monoclinic CrPd2Au6 (space group No. 12) | PET-OMat-S (machine-learned potential) (remark: not the ground state) | ΔH_f: -0.07 eV per atom
Hg2Zn3Se4Te (space group R3m) | DFT-PBEsol | ΔH_f: -0.40 eV per atom
tetragonal FeRh3Al2 (space group No. 123) | MACE-MPA-0 (machine-learned potential) | ΔH_f: -0.76 eV per atom
tetragonal MgW4Ir5 (space group No. 123) | PET-OMAD-S (machine-learned potential) | ΔH_f: -0.28 eV per atom
cubic Ca6Mg2O (space group No. 225) | MACE-MPA-0 (machine-learned potential) | ΔH_f: -0.65 eV per atom
tetragonal Sc5Pd4Al (space group No. 123) | DFT-PBEsol | ΔH_f: -0.81 eV per atom
TaWO4 (space group Cm), sheet, 1 layer | HSE06+D3(BJ) (remark: doubtful: it includes the strain energy of another functional's geometry) | ΔH_f: -1.93 eV per atom
beta-Y2NCl3 | SevenNet-l3i5+D3(BJ) (machine-learned potential) | ΔH_f: -2.28 eV per atom
tetragonal Ti4MoWCr6 (space group No. 139) | BEEF-vdW | ΔH_f: 0.04 eV per atom
tetragonal LaRhP (space group No. 109) | PET-MAD-S 1.6 (machine-learned potential) | ΔH_f: -1.41 eV per atom
monoclinic AgCNS | OFR2 (remark: doubtful: it includes the strain energy of another functional's geometry) | ΔH_f: 0.21 eV per atom; vs expt.: formation enthalpy = 21 kcal/mol, or 0.228 eV/atom (thiocyanate, 298 K)
Y2Co2In (space group C2/c) | DFT (LDA) (remark: doubtful: it includes the strain energy of another functional's geometry) | ΔH_f: -0.27 eV per atom
Mg2Pd2In3 (space group C2/m) | DFT-r2SCAN | ΔH_f: -0.47 eV per atom
LaAg2SnGe (space group I4mm) | OFR2 (remark: doubtful: it includes the strain energy of another functional's geometry) | ΔH_f: -0.48 eV per atom
Nb4VTl (space group Amm2) | PET-OMat-S (machine-learned potential) | ΔH_f: 0.16 eV per atom
La2Y4Li5Ag (space group I4/mmm) | DFT-r2SCAN | ΔH_f: 0.04 eV per atom